rev-vdW-DF2//r2SCAN+rVV10 predicts that the reaction H* + H* → H2(g) (recombinative desorption) at neighbouring atoms of two dimers in one row (Si-H and Si-H) on otherwise clean Si0.75Ge0.25(001)(2×1) of an unrelaxed epilayer lattice-locked to silicon, −1.0% biaxial strain (2.36 nm² supercell) (remark: r2SCAN+rVV10 missed its lab check on barriers; one random arrangement of the alloy) has a forward reaction barrier, Ea,fwd of 1.75 eV and a reverse barrier from the adsorbed products of 0.30 eV.
r2SCAN+rVV10 predicts that the reaction Si-C + NH3 → Si-NH2 + H-C of one molecule with one Si-C bond in hydrogenated amorphous silicon carbon nitride (SiCN:H) with 21 at.% H (model composition Si46N32C26H28) (mean from a sample of 3 typical bonds) (remark: barely checked against measurements; the glass is a bond-switching model; this glass's gap and easiest reactions may be those of defects; probably about 0.2 eV too low, to judge by coupled cluster on molecules; many such bonds gave no path; at some sites a higher saddle may lie on the way; at some sites it includes the molecule's move from another atom, where it may react more easily) has a barrier height from the molecule's lowest-energy configuration adjacent to the bond of 1.76 eV.
HSE06-D3(BJ)//r2SCAN+rVV10 predicts that the etch step (*Si)3SiH + H2(g) → (*Si)2SiH2 + *SiH (H2 breaking the Si-Si back bond) on Si(111), with one H on each top Si atom (1.15 nm² cell) (remark: r2SCAN+rVV10 missed its lab check on barriers) has an Ea from the adsorbed state of 2.82 eV, a transition-state energy relative to the separated reactants of 2.78 eV and an energy barrier for the back reaction of 1.97 eV.
HSE06-D3(BJ)//r2SCAN+rVV10 with a ωB97M-V cluster correction predicts that the reaction Cl* + H* → HCl(g) (recombinative desorption) at two neighbouring rebonded atoms at a step's foot (Si-Cl and Ge-H) on Si(001)-(2×1) with SB steps having rebonded edges and Cl passivation away from the reaction site (4.73 nm² supercell) (remark: r2SCAN+rVV10 missed its lab check on barriers; the saddle may be that of another motion) has a forward reaction barrier, Ea,fwd of 2.44 eV and a reverse barrier from the adsorbed products of 0.06 eV.
ωB97M-V//r2SCAN+rVV10 predicts that the reaction H* + H* → H2(g) (recombinative desorption) at two neighbouring top atoms (In-H and Ga-H) on H/GaN(0001) (0.75 ML H coverage, 1.05 nm² surface cell) (remark: r2SCAN+rVV10 missed its lab check on barriers) has a forward reaction barrier, Ea,fwd of 1.82 eV, a reverse barrier from the adsorbed products of 0.30 eV and an Ea,overall incl. desorption (largest energy increase from any state to a later one) of 1.82 eV.
rev-vdW-DF2//r2SCAN+rVV10 gives the etch step (*N)2(*NH)SiF + HF(g) + HF(g) → (*N)2SiF2···*NH2 + HF(g) (HF adding across the Si-N back bond (to *NH), with a second HF as the proton's relay) on β-Si3N4(0001) with 6.0 F and 6.0 NH per nm² (1.50 nm² cell) (remark: r2SCAN+rVV10 missed its lab check on barriers; a lower path may exist) an Ea (from the adsorbed state) of 0.92 eV, a transition-state energy relative to the separated reactants of 0.27 eV and a reverse barrier from the adsorbed products of 0.40 eV.
ωB97M-V//r2SCAN+rVV10 predicts that the reaction HfCp(OMe)3 → Hf(C5H5)(OMe)2* + OMe* (HfCp(OMe)3 = (cyclopentadienyl)trimethoxohafnium) on a-HfO2 slab with 6.7 surface OH per nm² (surface cell area 1.19 nm²) (remark: r2SCAN+rVV10 missed its lab check on barriers; a lower path may exist; one patch of a glass that a learned potential made) has an activation barrier relative to the adsorbed state of 1.37 eV and a transition-state energy relative to the separated reactants of -1.65 eV.
rev-vdW-DF2//r2SCAN+rVV10 predicts that the reaction Ga(C2H5)3(g) → Ga(C2H5)2* + C2H5* (dissociative adsorption; Ga(C2H5)2 goes to the N rest atom and C2H5 to the Al adatom) at an adatom and the nearest rest atom (bare Al and bare N) on clean AlN(000-1)-(2×2) surface with Al adatoms (1.00 nm² supercell) (remark: r2SCAN+rVV10 missed its lab check on barriers) has an Ea from the adsorbed state of 0.06 eV, a transition-state energy relative to the separated reactants of -2.47 eV and an activation energy for the back reaction of 1.03 eV.
ωB97M-V//r2SCAN+rVV10 with a CCSD(T) cluster correction gives the reaction O-SiH(NMe2)2* + H2O2 → O-Si(NMe2)2(OH)* + H2O (oxidant's insertion; following O-H* + SiH(NMe2)3 → O-SiH(NMe2)2* + HNMe2; the grafted Si is bonded to one O of the surface) on α-cristobalite SiO2(101) with 4.9 Q3 silanols (single Si-OH) per nm² (1.63 nm² supercell) (remark: not checked against measurements) an Ea from the adsorbed state of 1.34 eV, a transition-state energy relative to the separated reactants of 0.60 eV and a reverse barrier from the adsorbed products of 6.04 eV.
r2SCAN on r2SCAN+rVV10 geometries predicts that the reaction Si-N + H2O → Si-OH + H-N of one molecule with one Si-N bond in glassy Si4O5N2 (mean from a sample of 3 typical bonds) (remark: barely checked against measurements; a learned potential made the glass; probably about 0.2 eV too low, to judge by coupled cluster on molecules; at some sites the attacked bond doesn't fully break; at some sites a higher saddle may lie on the way; at some sites it includes the molecule's move from another atom, where it may react more easily) has a barrier height from the molecule's lowest-energy configuration adjacent to the bond of 1.92 eV.
r2SCAN+rVV10 predicts that the etch step Cl2(g) → 2 Cl (each on 3 Co) (Cl2 breaking its Cl-Cl bond) on clean Co(0001) (0.84 nm² supercell) (remark: not checked against measurements; no saddle was found) has a barrier height measured from the initial state of the reaction path of 0.00 eV.
r2SCAN+rVV10 gives the reaction Si2Cl6 → Si(SiCl3)Cl2* + Cl* on bare TiN(100) (1.16 nm² cell) (remark: this method missed its lab check on barriers; a lower path may exist; an unconfirmed saddle; the adsorbed molecule has a nearly broken bond) an activation barrier relative to the adsorbed state of 0.13 eV.
r2SCAN+rVV10 gives the reaction GaCl3(g) → GaCl2* + Cl* (dissociative adsorption; GaCl2 goes to the N rest atom and Cl to the Ga adatom) at an adatom and the nearest rest atom (bare Ga and bare N) on clean GaN(000-1)-2×2 with Ga adatoms (1.05 nm² cell) (remark: this method missed its lab check on barriers) an Ea from the adsorbed state of 0.46 eV, a transition-state energy relative to the separated reactants of -3.96 eV and an activation energy for the back reaction of 0.59 eV.
ωB97M-V//r2SCAN+rVV10 predicts that the reaction PH2(tBu) → PH(tBu)* + H* (PH2(tBu) = (tert-butyl)phosphine) on amorphous Al2O3 with 7.2 OH per nm² (1.11 nm² cell) (remark: r2SCAN+rVV10 missed its lab check on barriers; one patch of a glass that a learned potential made; the slab has a lower form) has an activation barrier relative to the adsorbed state of 2.64 eV and a transition-state energy relative to the separated reactants of 1.69 eV.
rev-vdW-DF2//r2SCAN+rVV10 predicts that the etch step HCl(g) → Cl (on 1 Mo) + H (on 2 Mo) (HCl splitting its H-Cl bond, starting over Mo and S) on monolayer MoS2, with one top S in 16 missing (1.40 nm² supercell) (remark: not checked against measurements) has an Ea from the adsorbed state of 0.64 eV, a transition-state energy relative to the separated reactants of 0.41 eV, an energy barrier for the back reaction of 0.52 eV and an overall energy barrier (largest energy rise from any state to any later state) of 0.64 eV.
ωB97M-V//r2SCAN+rVV10 predicts that the reaction NH3(g) + CH3* → NH2* + CH4(g) (exchange with a surface group; the molecule's H atom bonds to the surface group's C atom, and the rest of the molecule stays on the surface) at a surface Ga atom on otherwise H-covered GaN(0001), with one Si atom in the nearest like top site that isn't bonded to the site (H on three top atoms in four, a neighbouring Ga bears H, 1.05 nm² cell) (remark: not checked against measurements) has an Ea from the adsorbed state of 1.66 eV, a transition-state energy relative to the separated reactants of -0.31 eV and a reverse barrier from the adsorbed products of 0.35 eV.
rev-vdW-DF2//r2SCAN+rVV10 gives the reaction O-H* + MoO2Br2 → O-MoO2Br* + HBr on hydroxylated m-ZrO2(-111), bridging OH coverage 4.5 nm⁻² (surface cell area 1.33 nm²) (remark: r2SCAN+rVV10 missed its lab check on barriers; includes a rearrangement of the surface; the adsorbed molecule has a nearly broken bond) an activation barrier relative to the adsorbed state of 0.49 eV.
r2SCAN+rVV10 gives the reaction O-H* + GaMe3 → O-GaMe2* + CH4 (first ligand exchange) on Ge(100)-(2×1), with one OH and one H on each dimer, and every OH on the same side of the row (1.28 nm² cell) (remark: this method missed its lab check on barriers) an Ea from the adsorbed state of 0.99 eV, a transition-state energy relative to the separated reactants of -0.07 eV, a reverse barrier from the adsorbed products of 1.48 eV and an Ea,overall incl. desorption (largest energy increase from any state to a later one) of 0.99 eV.
HSE06-D3(BJ)//r2SCAN+rVV10 gives the reaction O-H* + Si2Cl6 → O-Si(SiCl3)Cl2* + HCl (first ligand exchange; SiCl3 = trichlorosilyl) on OH-covered bixbyite In2O3(111), bridging OH site density 3.4 per nm² (1.78 nm² supercell) (remark: r2SCAN+rVV10 missed its lab check on barriers; other bonds change too) an Ea from the adsorbed state of 0.43 eV, a transition-state energy relative to the separated reactants of -1.43 eV and an Ea,overall incl. desorption (largest energy increase from any state to a later one) of 0.76 eV.
ωB97M-V//r2SCAN+rVV10 gives the reaction OH* + aniline → NHPh* + H2O on a-Ta2O5 slab with 4.7 surface OH per nm² (surface cell area 1.27 nm²) (remark: r2SCAN+rVV10 missed its lab check on barriers; one patch of a glass that a learned potential made; the slab has a lower form) an activation barrier relative to the adsorbed state of 1.51 eV and a transition-state energy relative to the separated reactants of -0.08 eV.
r2SCAN+rVV10 predicts that the reaction C2H3O2* + NH3 → AcOH + NH2* at a full inhibitor layer of acetic acid (bound by AcOH → C2H3O2* + ½ H2; 7.4 per nm²) on bare W(110) (1.48 nm² cell) (remark: this method missed its lab check on layers' densities and losses) has an activation barrier relative to the adsorbed state of 1.57 eV, a transition-state energy relative to the separated reactants of 1.37 eV, a reaction energy from the separated reactants to the adsorbed products of 1.09 eV, a reaction energy from the separated reactants to the separated products of 1.93 eV, an energy of the separated products relative to the separated reactants, with surface annealing of 1.15 eV and a product desorption energy of 0.84 eV.
r2SCAN+rVV10 gives the reaction Si(nPr)Cl3 → SiC3H7Cl2* + Cl* (Si(nPr)Cl3 = trichloro(propyl)silane) on clean Cu(111) (surface cell area 0.88 nm²) (remark: this method missed its lab check on barriers) an activation barrier relative to the adsorbed state of 1.01 eV and a transition-state energy relative to the separated reactants of 0.26 eV.
r2SCAN+rVV10 gives the reaction C4H9S* + H2 → BuSH + H* at a full inhibitor layer of butanethiol (bound by BuSH + OH* → C4H9S* + H2O; 2.7 per nm²) on a-TiO2 slab with 4.1 surface OH per nm² (surface cell area 1.46 nm²) (remark: this method missed its lab check on layers' densities and losses; one patch of a glass that a learned potential made) an activation barrier relative to the adsorbed state of 0.95 eV, a transition-state energy relative to the separated reactants of 0.85 eV, a reaction energy from the separated reactants to the adsorbed products of 0.73 eV, a reaction energy from the separated reactants to the separated products of 1.77 eV and a product desorption energy of 1.04 eV.
ωB97M-V//r2SCAN+rVV10 gives the reaction Si-H* + SiMe3(NMe2) → Si-SiMe3* + HNMe2 (ligand exchange on a hydrogen-ended surface) on 4H-SiC(0001), with one H on each top Si atom (0.98 nm² cell) (remark: not checked against measurements; on the hexagonally stacked one of this polytype's two terraces) an Ea from the adsorbed state of 2.89 eV, a transition-state energy relative to the separated reactants of 2.36 eV, a reverse barrier from the adsorbed products of 1.93 eV and an Ea,overall incl. desorption (largest energy increase from any state to a later one) of 2.89 eV.
r2SCAN+rVV10 gives the reaction Si-Si + H2 → Si-H + H-Si of one molecule with one Si-Si bond in hydrogenated a-Si containing 10 atomic percent hydrogen (represented by H12Si108) (one typical site, d(Si–Si) = 2.44 Å, attacked Si bound to 4 Si, leaving Si to 4 Si, ∠(attacked–leaving–neighbor) = 99°, 107°, 132°) (remark: barely checked against measurements; a learned potential made the glass; other bonds change too; probably about 0.2 eV too low, to judge by coupled cluster on molecules; the highest of 4 saddles) a barrier height from the molecule's lowest-energy configuration adjacent to the bond of 2.13 eV.
rev-vdW-DF2//r2SCAN+rVV10 gives the reaction H* + H* → H2(g) (recombinative desorption) at neighbouring atoms of two dimers in one row (Si-H and Si-H) on otherwise clean Si(001)-(2×1) with one As substituent in the nearest equivalent top site unbonded to the site (2.36 nm² supercell) (remark: r2SCAN+rVV10 missed its lab check on barriers; a bare dimer is flat rather than buckled in some state; its electronic state is in doubt) a forward reaction barrier, Ea,fwd of 2.04 eV and a reverse barrier from the adsorbed products of 0.06 eV.
RPBE//r2SCAN+rVV10 predicts that the reaction Mg(C5H5)2(g) → MgC5H5* + C5H5* (dissociative adsorption; MgC5H5 goes to the As atom and C5H5 to the Al atom) at two bonded surface atoms (bare Al and bare As) on clean AlAs(110) (1.36 nm² cell) (remark: r2SCAN+rVV10 missed its lab check on barriers; the saddle covers only part of the step) has an Ea from the adsorbed state of 0.23 eV and a transition-state energy relative to the separated reactants of 0.26 eV.
RPBE//r2SCAN+rVV10 predicts that the reaction Hf(NEtMe)4 → Hf(NEtMe)3* + NEtMe* (with further changes of bonds; Hf(NEtMe)4 = tetrakis(ethylmethylamido)hafnium) on bare C54-phase TiSi2(001) (surface cell area 1.57 nm²) (remark: r2SCAN+rVV10 missed its lab check on barriers; includes a rearrangement of the surface; its electronic state is in doubt; other bonds change too; the saddle may be that of another motion; the slab has a lower form) has an activation barrier relative to the adsorbed state of 0.49 eV.
RPBE//r2SCAN+rVV10 predicts that the ligand transfer O* + BF3 → O-BF2* + F*, which hands F to a top Mo atom (originally bonded to 6 O) on bare α-MoO3(010) (1.29 nm² cell) (remark: not checked against measurements; a structure isn't fully relaxed; no saddle was found; the slab may be too thin) has an Ea from the adsorbed state of 0.84 eV and an overall energy barrier (largest energy rise from any state to any later state) of 1.07 eV.
HSE06-D3(BJ)//r2SCAN+rVV10 with a ωB97M-V cluster correction predicts that the reaction H* + H* → H2(g) (recombinative desorption) at neighbouring atoms of two dimers in one row (Ge-H and Ge-H) on H-covered Ge(001) with 2×1 reconstruction, in which the first atom is dimerized with one C atom (2.56 nm² supercell) (remark: r2SCAN+rVV10 missed its lab check on barriers) has a forward reaction barrier, Ea,fwd of 2.25 eV and a reverse barrier from the adsorbed products of 0.56 eV.
rev-vdW-DF2//r2SCAN+rVV10 predicts that the reaction SiMe3(NMe2) → C5H14NSi* + H* (by C-H scission; SiMe3(NMe2) = (dimethylamino)trimethylsilane) on bare Mo(110) (1.12 nm² cell) (remark: r2SCAN+rVV10 missed its lab check on barriers) has an activation barrier relative to the adsorbed state of 0.40 eV and a transition-state energy relative to the separated reactants of -0.70 eV.
r2SCAN on r2SCAN+rVV10 geometries gives the reaction As-As + H2O → As-OH + H-As of one molecule with one As-As bond in glassy As2Se3 (bond with min. ETS among those tested) (remark: barely checked against measurements; a learned potential made the glass; probably about 0.2 eV too low, to judge by coupled cluster on molecules; a higher saddle may lie on the way) a barrier height from the molecule's lowest-energy configuration adjacent to the bond of 1.23 eV.